Formula & System & Theory & Remark & Result \\
\hline
unmodified (-111) face of monoclinic-phase HfO$_2$ & ligand transfer O* + GeF4 → O-GeF3* + F*, which hands F to a top Hf atom (originally bonded to 6 O), A = 1.31 nm² per surface cell & ωB97M-V//r2SCAN+rVV10 & not checked against measurements & adsorption energy of the reactant in the initial state, negative when bound -2.85 eV; ΔE$_{rxn}$ (separated reactants → product) -2.76 eV \\
hydrogen-terminated silicon (111) with one Si-H bond per top-layer atom & etch step (*Si)2SiI2 + HI(g) → (*Si)SiI3 + *SiH (HI breaking the Si-Si back bond; once the site has reacted with 1 HI), 1.15 nm² slab model & RPBE//r2SCAN+rVV10 & not checked against measurements & energy of adsorption before reaction (negative = favourable) 0.05 eV; ΔE$_r$ for the best of the sites examined (separated reactants to product) 0.16 eV \\
α-cristobalite SiO$_2$(101) surface with 4.9 single silanol groups/nm² & reaction O-H* + AlBr3 → O-AlBr2* + HBr (first ligand exchange), lateral cell size 1.63 nm² & r2SCAN+rVV10 & not checked against measurements & pre-reaction adsorption energy (negative = energetically favorable) -1.70 eV; reaction energy from separated reactants to separated products -1.30 eV; ΔE$_{rxn}$ from separated reactants to products still adsorbed on the surface -1.65 eV; desorption energy of the gas-phase product 0.35 eV \\
InN (10-10) surface, otherwise clean & reaction NH3(g) + C2H5* → NH2* + C2H6(g) (exchange with a surface group; the molecule's H atom bonds to the surface group's C atom, and the rest of the molecule stays on the surface) at a surface In atom, H* on an N next to the site, 1.61 nm² cell & rev-vdW-DF2//r2SCAN+rVV10 & not checked against measurements & ΔE$_{ads}$ before reaction (negative if bound) -1.35 eV; reaction energy from separated reactants to separated products -0.60 eV; reaction energy to the adsorbed product state, referenced to the separated reactants, before desorption -0.24 eV \\
bare Cu(110) surface & reaction SiH4 → SiH3* + H* (dissociative adsorption), lateral cell area of 1.08 nm² & RPBE//r2SCAN+rVV10 & not checked against measurements & ΔE$_{ads}$ before reaction (negative if bound) 0.01 eV; reaction energy ΔE, separated reactants → product -0.17 eV; energy of reaction from isolated reactants to product, at the best site identified -0.40 eV \\
(0001) surface of β-Si$_3$N$_4$ terminated by F (6.0 nm⁻²) and NH (6.0 nm⁻²) & etch step (*N)2(*NH)SiF + HF(g) → (*N)(*NH)SiF2 + *NH (HF breaking the Si-N back bond (to *N)), 1.50 nm² slab model & r2SCAN+rVV10 & not checked against measurements & energy of adsorption before reaction (negative = favourable) -0.22 eV \\
La$_2$O$_3$ (0001) (hexagonal, hydroxylated, 10.0 OH/nm²) & reaction O-H* + LaCp3 → O-La(C5H5)2* + CpH (first ligand exchange), lateral cell area of 1.20 nm² & r2SCAN+rVV10 & not checked against measurements & ΔE$_{ads}$ before reaction (negative if bound) -2.08 eV; reaction energy from separated reactants to separated products -0.89 eV; energy change from the separated reactants to the separated products, at the energetically preferred site found -1.17 eV; reaction energy to the adsorbed product state, referenced to the separated reactants, before desorption -1.56 eV; desorption energy of the gaseous product 0.67 eV \\
fluorinated α-Al2O3(0001), with 15.3 F per nm² & ligand transfer F* + GaCl3 → Cl* + GaFCl2, which hands Cl to a top Al atom (originally bonded to 3 O and 3 F), 1.37 nm² cell & RPBE//r2SCAN+rVV10 & not checked against measurements & adsorption energy of the reactant in the initial state, negative when bound 0.21 eV; reaction energy from the separated reactants to the separated products, in the surface's lowest form found 1.62 eV \\
Ge(111) with one F bonded to every outermost Ge atom & etch step (*Ge)GeF3 + HCl(g) → *GeH + GeClF3(g) (HCl breaking the last Ge-Ge back bond; once the site has reacted with 2 F2), A = 1.25 nm² per surface cell & RPBE//r2SCAN+rVV10 & not checked against measurements; an adsorbed atom starts beneath the surface & adsorption energy of the reactant in the initial state, negative when bound 0.31 eV; most favorable ΔE$_r$ among the sites examined, with reactants and products both at infinite separation -0.93 eV \\
bixbyite In$_2$O$_3$(111) with a bridging hydroxyl coverage of 3.4 OH/nm² & reaction O-H* + Zr(NMe2)4 → O-Zr(NMe2)3* + HNMe2 (first ligand exchange), lateral cell area of 1.78 nm² & RPBE//r2SCAN+rVV10 & not checked against measurements & ΔE$_{ads}$ before reaction (negative if bound) 0.40 eV; reaction energy from separated reactants to separated products 0.33 eV; reaction energy to the adsorbed product state, referenced to the separated reactants, before desorption 0.46 eV; desorption energy of the gaseous product -0.13 eV \\
zinc-blende ZnS(110), one H$_2$S per top Zn site, one third split into SH and H & reaction S-H* + ZnEt2 → S-ZnEt* + C2H6 (first ligand exchange), lateral cell area of 1.22 nm² & ωB97M-V//r2SCAN+rVV10 & not checked against measurements; the reference surface relaxed to a lower form & ΔE$_{ads}$ before reaction (negative if bound) -0.82 eV; reaction energy from separated reactants to separated products -2.29 eV; energy change from the separated reactants to the separated products, at the energetically preferred site found -2.67 eV; reaction energy to the adsorbed product state, referenced to the separated reactants, before desorption -2.59 eV; desorption energy of the gaseous product 0.30 eV \\
clean GaSb(110) & reaction AsH2C(CH3)3(g) → AsHC(CH3)3* + H* (dissociative adsorption; AsHC(CH3)3 goes to the Ga atom and H to the Sb atom) at two bonded surface atoms (bare Ga and bare Sb), 1.58 nm² cell & rev-vdW-DF2//r2SCAN+rVV10 & not checked against measurements & ΔE$_{ads}$ before reaction (negative if bound) -0.77 eV; reaction energy ΔE, separated reactants → product -0.51 eV \\
AlOF in the amorphous phase & ligand transfer F* + Zn(C2H5)2 → C2H5* + ZnF(C2H5), which hands C2H5 to a top Al atom (originally bonded to 4 F and 2 O), A = 1.39 nm² per surface cell & ωB97M-V//r2SCAN+rVV10 & not checked against measurements; one site of one small amorphous model; the starting site has a lower form & adsorption energy of the reactant in the initial state, negative when bound -0.78 eV; reaction energy to the adsorbed products, referenced to the separated reactants, excluding desorption -0.11 eV; reaction energy from the separated reactants to the separated products, in the surface's lowest form found 1.02 eV \\
GaN(10-10) with NH$_2$ on every surface Ga and H on every surface N, one per atom & reaction N-H* + Ga(NMe2)3 → N-Ga(NMe2)2* + HNMe2 (first ligand exchange), lateral cell area of 0.99 nm² & ωB97M-V//r2SCAN+rVV10 & not checked against measurements & ΔE$_{ads}$ before reaction (negative if bound) -1.37 eV; reaction energy from separated reactants to separated products 0.56 eV; energy change from the separated reactants to the separated products, at the energetically preferred site found -1.25 eV; reaction energy to the adsorbed product state, referenced to the separated reactants, before desorption -0.80 eV; desorption energy of the gaseous product 1.35 eV \\
diamond(111) with one F on each top C atom & etch step (*C)3CF + HF(g) → (*C)2CF2 + *CH (HF breaking the C-C back bond), 0.88 nm² slab model & RPBE//r2SCAN+rVV10 & not checked against measurements & energy of adsorption before reaction (negative = favourable) 0.05 eV; ΔE (separated reactants → product) 9.00 eV \\
Si0.5Ge0.5(100), with OH on each dimer's Si and H on its Ge, on alternate sides of the row & etch step (*Ge)2(*GeH)Si(OH) + HBr(g) → (*Ge)2SiBr(OH) + *GeH2 (HBr breaking the Si-Ge dimer bond), at the Si that starts bonded to O at 1.66, Ge at 2.39, Ge at 2.39 and Ge at 2.46 Å, whose 2.46 Å bond breaks, 1.22 nm² cell & RPBE//r2SCAN+rVV10 & not checked against measurements; one random arrangement of the alloy & energy of adsorption before reaction (negative = favourable) -0.08 eV; ΔE (separated reactants → product) -0.28 eV \\